First-principles data

When Ti3Co4Ga in R-3m, No. 166 is calculated with r²SCAN, the Fermi velocity (RMS average) is 3.16 10⁵ m/s, the a-axis plasma frequency is 2.29 eV, the plasma frequency ωp along b is 2.29 eV and the intraband plasma frequency for c-axis polarisation is 2.57 eV.
We ran r²SCAN on Sc3Ni2 in R-3, No. 148 and found that its Fermi velocity (RMS average) is 1.28 10⁵ m/s, its a-axis plasma frequency is 1.61 eV, its plasma frequency ωp along b is 1.61 eV and its intraband plasma frequency for c-axis polarisation is 1.98 eV.
When Mn3Co4Ge in I4/mmm, No. 139 is calculated with r²SCAN, the Fermi velocity (RMS average) is 2.28 10⁵ m/s, the a-axis plasma frequency is 2.74 eV, the plasma frequency ωp along b is 2.74 eV and the intraband plasma frequency for c-axis polarisation is 2.95 eV.
We ran r²SCAN on Ni3Al13 in R3c, No. 161 and found that its Fermi velocity (RMS average) is 4.03 10⁵ m/s, its a-axis plasma frequency is 3.21 eV, its plasma frequency ωp along b is 3.21 eV and its intraband plasma frequency for c-axis polarisation is 3.34 eV.
We ran r²SCAN on fcc Ni and found that its Fermi velocity (RMS average) is 4.61 10⁵ m/s, its a-axis plasma frequency is 7.81 eV, its plasma frequency ωp along b is 7.81 eV and its intraband plasma frequency for c-axis polarisation is 7.81 eV.
When CoNi12Ge3 in P4/mmm, No. 123 is calculated with r²SCAN, the Fermi velocity (RMS average) is 1.82 10⁵ m/s, the a-axis plasma frequency is 2.49 eV, the plasma frequency ωp along b is 2.49 eV and the intraband plasma frequency for c-axis polarisation is 1.64 eV.
We ran r²SCAN on Fe3Ir13 in Im-3m, No. 229 and found that its Fermi velocity (RMS average) is 3.72 10⁵ m/s, its a-axis plasma frequency is 4.54 eV, its plasma frequency ωp along b is 4.54 eV and its intraband plasma frequency for c-axis polarisation is 4.54 eV.
We ran r²SCAN on MgHf2Al5 in Pbam, No. 55 and found that its Fermi velocity (RMS average) is 7.24 10⁵ m/s, its a-axis plasma frequency is 5.29 eV, its plasma frequency ωp along b is 4.79 eV and its intraband plasma frequency for c-axis polarisation is 5.01 eV.
When L12 ScIr3 in Pm-3m, No. 221 is calculated with r²SCAN, the Fermi velocity (RMS average) is 4.48 10⁵ m/s, the a-axis plasma frequency is 6.28 eV, the plasma frequency ωp along b is 6.28 eV and the intraband plasma frequency for c-axis polarisation is 6.28 eV.
When Cu6Al5 in Cmmm is calculated with r²SCAN, the Fermi velocity (RMS average) is 10.30 10⁵ m/s, the a-axis plasma frequency is 6.88 eV, the plasma frequency ωp along b is 5.91 eV and the intraband plasma frequency for c-axis polarisation is 5.89 eV.
We ran r²SCAN on HfFeAl in Cmcm and found that its Fermi velocity (RMS average) is 2.52 10⁵ m/s, its a-axis plasma frequency is 1.95 eV, its plasma frequency ωp along b is 1.76 eV and its intraband plasma frequency for c-axis polarisation is 2.30 eV.
We ran r²SCAN on Ni5Ge3 in C2/c, No. 15 and found that its Fermi velocity (RMS average) is 3.14 10⁵ m/s, its a-axis plasma frequency is 3.19 eV, its plasma frequency ωp along b is 3.62 eV and its intraband plasma frequency for c-axis polarisation is 3.44 eV.
When UCo2Si2 in I4/mmm, No. 139 is calculated with r²SCAN, the Fermi velocity (RMS average) is 3.93 10⁵ m/s, the a-axis plasma frequency is 3.67 eV, the plasma frequency ωp along b is 3.67 eV and the intraband plasma frequency for c-axis polarisation is 4.27 eV.
When HfCoAl2 in Cmcm, No. 63 is calculated with r²SCAN, the Fermi velocity (RMS average) is 4.47 10⁵ m/s, the a-axis plasma frequency is 4.77 eV, the plasma frequency ωp along b is 3.93 eV and the intraband plasma frequency for c-axis polarisation is 2.77 eV.
When Fe7Al12 in P-1, No. 2 is calculated with r²SCAN, the Fermi velocity (RMS average) is 1.88 10⁵ m/s, the a-axis plasma frequency is 1.33 eV, the plasma frequency ωp along b is 1.92 eV and the intraband plasma frequency for c-axis polarisation is 1.38 eV.
We ran r²SCAN on CaCo3Si2 in Imma and found that its Fermi velocity (RMS average) is 2.58 10⁵ m/s, its a-axis plasma frequency is 3.34 eV, its plasma frequency ωp along b is 1.51 eV and its intraband plasma frequency for c-axis polarisation is 1.54 eV.
When L12 Zr3Al is calculated with r²SCAN, the Fermi velocity (RMS average) is 4.05 10⁵ m/s, the a-axis plasma frequency is 3.69 eV, the plasma frequency ωp along b is 3.69 eV and the intraband plasma frequency for c-axis polarisation is 3.69 eV.
We ran r²SCAN on DyCoGa in Pnma, No. 62 and found that its Fermi velocity (RMS average) is 2.51 10⁵ m/s, its a-axis plasma frequency is 1.89 eV, its plasma frequency ωp along b is 2.78 eV and its intraband plasma frequency for c-axis polarisation is 2.31 eV.
When RuBe2Zn in P4/mmm, No. 123 is calculated with r²SCAN, the Fermi velocity (RMS average) is 7.55 10⁵ m/s, the a-axis plasma frequency is 6.76 eV, the plasma frequency ωp along b is 6.76 eV and the intraband plasma frequency for c-axis polarisation is 5.61 eV.
When orthorhombic TiNiSi is calculated with r²SCAN, the Fermi velocity (RMS average) is 2.32 10⁵ m/s, the a-axis plasma frequency is 0.88 eV, the plasma frequency ωp along b is 1.23 eV and the intraband plasma frequency for c-axis polarisation is 0.96 eV.
When Zr2CoAl3 in R-3m, No. 166 is calculated with r²SCAN, the Fermi velocity (RMS average) is 2.83 10⁵ m/s, the a-axis plasma frequency is 2.32 eV, the plasma frequency ωp along b is 2.32 eV and the intraband plasma frequency for c-axis polarisation is 2.97 eV.
When Fe5Al6 in Immm is calculated with r²SCAN, the Fermi velocity (RMS average) is 2.54 10⁵ m/s, the a-axis plasma frequency is 2.85 eV, the plasma frequency ωp along b is 1.62 eV and the intraband plasma frequency for c-axis polarisation is 1.94 eV.
When Mg5MnRh6 in Cmmm, No. 65 is calculated with r²SCAN, the Fermi velocity (RMS average) is 4.56 10⁵ m/s, the a-axis plasma frequency is 4.26 eV, the plasma frequency ωp along b is 4.14 eV and the intraband plasma frequency for c-axis polarisation is 4.15 eV.
When CaPd2Al3 in P6/mmm, No. 191 is calculated with r²SCAN, the Fermi velocity (RMS average) is 6.46 10⁵ m/s, the a-axis plasma frequency is 5.43 eV, the plasma frequency ωp along b is 5.43 eV and the intraband plasma frequency for c-axis polarisation is 5.90 eV.